Computed values

Formula & Symmetry & Case & observed & Method & Result \\
\hline
Sb3O4Cl & P2/c & - & - & r²SCAN+rVV10 & D$_{calc}$ 5.42 g cm⁻³; formation energy ΔE$_{cp}$ relative to the most competing phases -5 meV atom⁻¹; cohesive energy E$_c$ 4.06 eV atom⁻¹ \\
iseite (Mn$_2$Mo$_3$O$_8$) & - & - & density = 5.85 g/cm³ (X-ray lattice constants) & r²SCAN+U & D$_{calc}$ 5.82 g cm⁻³; formation energy ΔE$_{cp}$ relative to the most competing phases 64 meV atom⁻¹ \\
LaCuS$_2$ & P2$_1$/c, no. 14 & - & density = 5.3 g/cm³ (monoclinic, single crystal, X-ray density) & r2SCAN & D$_{calc}$ 5.33 g cm⁻³; cohesive energy E$_c$ 5.13 eV atom⁻¹ \\
BaS$_2$O$_7$ & P$\bar{1}$, no. 2 & - & - & r2SCAN & D$_{calc}$ 2.81 g cm⁻³; formation energy ΔE$_{cp}$ relative to the most competing phases 5 meV atom⁻¹; cohesive energy E$_c$ 4.73 eV atom⁻¹ \\
SrReN$_3$ & R3m, no. 160 & - & - & r2SCAN & D$_{calc}$ 8.10 g cm⁻³; formation energy ΔE$_{cp}$ relative to the most competing phases 84 meV atom⁻¹; cohesive energy E$_c$ 5.35 eV atom⁻¹ \\
LaCoH6 & R-3m & - & - & r2SCAN & D$_{calc}$ 5.02 g cm⁻³; formation energy ΔE$_{cp}$ relative to the most competing phases -57 meV atom⁻¹; cohesive energy E$_c$ 3.30 eV atom⁻¹ \\
Th3P4-type Nd$_3$Se$_4$ & - & - & - & r²SCAN+rVV10 & D$_{calc}$ 7.07 g cm⁻³; formation energy ΔE$_{cp}$ relative to the most competing phases 27 meV atom⁻¹; electronic DOS g(E$_F$) 0.70 per eV per atom \\
LiIrF6 & R-3 & - & - & r2SCAN & D$_{calc}$ 5.29 g cm⁻³; formation energy ΔE$_{cp}$ relative to the most competing phases -29 meV atom⁻¹; cohesive energy E$_c$ 3.84 eV atom⁻¹ \\
CaRhTe & P6$_3$/mmc, no. 194 & - & - & PBE & D$_{calc}$ 6.17 g cm⁻³; cohesive energy E$_c$ 4.17 eV atom⁻¹; electronic DOS g(E$_F$) 0.83 per eV per atom \\
MnB$_2$O$_4$ & I$\bar{4}$2d, no. 122 & - & - & r²SCAN+U & D$_{calc}$ 4.08 g cm⁻³ \\
MnScTiO$_4$ & C2/m, no. 12 & - & - & r²SCAN+U & D$_{calc}$ 4.20 g cm⁻³; formation energy ΔE$_{cp}$ relative to the most competing phases 21 meV atom⁻¹ \\
CaC$_2$O$_4$ & P4$_2$/mnm, no. 136 & - & - & r²SCAN+rVV10 & D$_{calc}$ 2.45 g cm⁻³; formation energy ΔE$_{cp}$ relative to the most competing phases 148 meV atom⁻¹; cohesive energy E$_c$ 6.07 eV atom⁻¹ \\
LaOs$_2$Al$_2$B & P4/mmm, no. 123 & - & - & r2SCAN & D$_{calc}$ 9.59 g cm⁻³; formation energy ΔE$_{cp}$ relative to the most competing phases -31 meV atom⁻¹; electronic DOS g(E$_F$) 0.306 per eV per atom \\
MnAs$_2$O$_4$ & P2$_1$, no. 4 & - & - & r²SCAN+U & D$_{calc}$ 4.08 g cm⁻³; formation energy ΔE$_{cp}$ relative to the most competing phases -36 meV atom⁻¹ \\
SrNi$_3$ & R$\bar{3}$m, no. 166 & - & - & r2SCAN & D$_{calc}$ 7.12 g cm⁻³; formation energy ΔE$_{cp}$ relative to the most competing phases 77 meV atom⁻¹; cohesive energy E$_c$ 3.89 eV atom⁻¹; electronic DOS g(E$_F$) 0.73 per eV per atom \\
K$_2$FeIO$_6$ & P$\bar{3}$m1, no. 164 & - & - & r2SCAN & D$_{calc}$ 4.70 g cm⁻³; formation energy ΔE$_{cp}$ relative to the most competing phases 54 meV atom⁻¹; cohesive energy E$_c$ 3.67 eV atom⁻¹ \\
KBF$_4$ & I$\bar{4}$2m, no. 121 & - & KBF4 (orthorhombic, Pnma): density = 2.498 g/cm³ (293 K) & PBE & D$_{calc}$ 2.10 g cm⁻³; formation energy ΔE$_{cp}$ relative to the most competing phases -240 meV atom⁻¹; cohesive energy E$_c$ 4.98 eV atom⁻¹ \\
rutile TaO$_2$ & P4$_2$/mnm, no. 136 & - & density = 10 g/cm³ (tetragonal, 298 K) & r2SCAN & D$_{calc}$ 10.07 g cm⁻³; formation energy ΔE$_{cp}$ relative to the most competing phases 84 meV atom⁻¹; cohesive energy E$_c$ 7.35 eV atom⁻¹; electronic DOS g(E$_F$) 0.37 per eV per atom \\
BaIr3As2 & P6/mmm & - & - & r2SCAN & D$_{calc}$ 12.86 g cm⁻³; formation energy ΔE$_{cp}$ relative to the most competing phases 224 meV atom⁻¹; cohesive energy E$_c$ 5.26 eV atom⁻¹; electronic DOS g(E$_F$) 0.44 per eV per atom \\
TiRhAs & Pnma, no. 62 & - & - & r2SCAN & D$_{calc}$ 8.36 g cm⁻³; formation energy ΔE$_{cp}$ relative to the most competing phases 53 meV atom⁻¹; cohesive energy E$_c$ 5.29 eV atom⁻¹; electronic DOS g(E$_F$) 0.14 per eV per atom \\
O3-NaVO$_2$ & - & - & - & r2SCAN & D$_{calc}$ 4.27 g cm⁻³ \\
orthorhombic perovskite BaPuO$_3$ & - & - & BaPuO3 (perovskite type): density = 8.385 g/cm³ (X-ray cell volume) & r2SCAN & D$_{calc}$ 8.47 g cm⁻³; cohesive energy E$_c$ 6.10 eV atom⁻¹ \\
TcSi$_2$ & Fm$\bar{3}$m, no. 225 & - & - & r2SCAN & D$_{calc}$ 5.55 g cm⁻³; formation energy ΔE$_{cp}$ relative to the most competing phases 576 meV atom⁻¹; cohesive energy E$_c$ 5.15 eV atom⁻¹; electronic DOS g(E$_F$) 0.78 per eV per atom \\
ordered Sr$_{0.5}$Ca$_{0.5}$CrP & P4mm, no. 99 & - & - & r2SCAN & D$_{calc}$ 3.95 g cm⁻³; formation energy ΔE$_{cp}$ relative to the most competing phases 62 meV atom⁻¹; cohesive energy E$_c$ 3.75 eV atom⁻¹; electronic DOS g(E$_F$) 0.08 per eV per atom \\
MnAs2S4 & Ibam & - & - & r²SCAN+rVV10 & D$_{calc}$ 3.17 g cm⁻³; formation energy ΔE$_{cp}$ relative to the most competing phases 75 meV atom⁻¹; cohesive energy E$_c$ 3.49 eV atom⁻¹ \\
Cd$_2$MnO$_4$ & I4$_1$/amd, no. 141 & - & - & r²SCAN+U & D$_{calc}$ 6.45 g cm⁻³; formation energy ΔE$_{cp}$ relative to the most competing phases 261 meV atom⁻¹; electronic DOS g(E$_F$) 0.05 per eV per atom \\
LuGa(BO$_3$)$_2$ & R$\bar{3}$, no. 148 & - & - & PBE & D$_{calc}$ 5.90 g cm⁻³; formation energy ΔE$_{cp}$ relative to the most competing phases 1 meV atom⁻¹; cohesive energy E$_c$ 6.38 eV atom⁻¹ \\
LaCo2Al2 & I4/mmm & - & - & r2SCAN & D$_{calc}$ 5.90 g cm⁻³; cohesive energy E$_c$ 4.37 eV atom⁻¹; electronic DOS g(E$_F$) 0.754 per eV per atom \\
K4Pt5Ge3 & R3 & no spin & - & r2SCAN & D$_{calc}$ 7.24 g cm⁻³; cohesive energy E$_c$ 3.99 eV atom⁻¹; electronic DOS g(E$_F$) 0.31 per eV per atom \\
K$_2$CoV$_2$O$_7$ & P$\bar{4}$2$_1$m, no. 113 & - & - & r²SCAN+U & D$_{calc}$ 2.92 g cm⁻³; formation energy ΔE$_{cp}$ relative to the most competing phases -29 meV atom⁻¹ \\
SrMg$_2$NiAs$_2$ & P2/c, no. 13 & spin-unpolarized & - & r2SCAN & D$_{calc}$ 4.61 g cm⁻³; cohesive energy E$_c$ 3.27 eV atom⁻¹; electronic DOS g(E$_F$) 0.129 per eV per atom \\
K$_4$SrU$_3$O$_{12}$ & Im$\bar{3}$m, no. 229 & - & - & r2SCAN & D$_{calc}$ 5.80 g cm⁻³; formation energy ΔE$_{cp}$ relative to the most competing phases -9 meV atom⁻¹; cohesive energy E$_c$ 5.82 eV atom⁻¹ \\